## amorphous SiO2 surface at a coverage of 4.1 OH per nm², C atom (in C11H24HfN3; bonded to 3 H and N; one of 6 alike) of reacted HfCp(NMe2)3 (turned into C11H24HfN3 (with H from the slab, on O)), coverage 0.69 per nm²
HSE06 ΔSCF on r²SCAN+rVV10 geometries results
remark: its lab check passed, but had no case like this; one small patch, and a learned potential made the glass; the surface is metastable, as it has a lower form; other products may be lower
C 1s XPS peak position on a binding-energy scale zeroed at the adsorbate-free surface's vacuum level and calibrated with one measured line: 290.44 eV